r2SCAN+rVV10//rev-vdW-DF2 gives the reaction Si2H6* → SiH3SiH2* + H* on Si-terminated CoSi2(111) precovered with 3.6 CO per nm² (1.12 nm² cell) (remark: the same calculation in rev-vdW-DF2 missed its lab check on clean surfaces' barriers) an activation barrier from the adsorbed reactant of 0.47 eV, a reverse activation barrier from the separately adsorbed products of 1.20 eV and an energy of the transition state relative to the gas-phase reactant of 0.08 eV.

r2SCAN+rVV10 predicts that RuO4 on the pristine trigonal α-quartz SiO2 (0001) surface closed by siloxane bridges (molecularly adsorbed at 0.70 per nm²) (remark: not checked against measurements) has an adsorption energy (negative if bound) of -0.35 eV.

r2SCAN-D4/SMD//B3LYP-D4 with no outer waters and a literature proton hydration energy gives the aqueous half-reaction [Mn(OH)(H2O)5]²⁺ + e⁻ ⇌ [Mn(OH)(H2O)5]⁺ (remark: the same calculation in ωB97M-V/SMD missed its lab check; the method's mean absolute error on like measurements is 0.26 V) a standard reduction potential vs SHE of 0.58 V.

r2SCAN meta-GGA predicts that Hf-site Zr in polar orthorhombic HfO2 (Pca2_1) (ground-state configuration in each charge state) (remark: not checked against measurements) has a transition level above valence band (0/-1) of 4.81 eV, a pressure coefficient of the transition level's height above the valence band (0/-1) of 18 meV/GPa and a pressure coefficient of the transition level's depth below the conduction band (0/-1) of -7 meV/GPa.

DFT (PBEsol) predicts that perovskite SrTiO3:Ca (5 Ca_Sr per 8 f.u.) (one stress-free SQS supercell, Pm symmetry, apc ≤ bpc ≤ cpc) (remark: not checked against measurements; the perovskite cell's tilts and polarity may come from its cation order; omits the quantum motion that keeps real SrTiO3 non-polar; includes local shifts around the defects) has a mean polar displacement of Ti along a of 0.000 Å, a mean polar displacement of Ti along b of 0.067 Å and a mean polar displacement of Ti along c of 0.057 Å.

rev-vdW-DF2 gives cyclo[C(CCH)CHCH(O)CHCHCH]_ad + O_ad → cyclo[C(CC)CHCH(O)CHCHCH]_ad + OH_ad on the (111) surface of Mo (remark: this method missed its lab check) an activation barrier from the separately adsorbed reactants of 1.08 eV.

PBEsol + Boltzmann transport with a constant mean free path predicts that hexagonal Al1 Ni1 Y1 (P-62m) (at the r2SCAN equilibrium geometry) (remark: the same calculation in r2SCAN missed its lab check; so anisotropic that a polycrystal's value can lie far from the mean) has an apparent carrier density from the size of the mean Hall coefficient at 295 K of 11.4 ×10²² cm⁻³ and a Hall mobility at 295 K per nm of mean free path of 0.434 cm²/(V s).

r2SCAN+rVV10 gives the reaction [C5H7O2]* + MoOF4 → F* + [C5H7O2]MoOF3* at a full inhibitor layer of acetylacetone (enol) (bound by Hacac → C5H7O2* + ½ H2; 2.7 per nm²) on bare W(110) (1.48 nm² cell) (remark: not checked against measurements; an unconfirmed saddle; the adsorbed precursor is ionized, so this holds only at about one per cell) an activation barrier (from the adsorbed state) of 0.61 eV.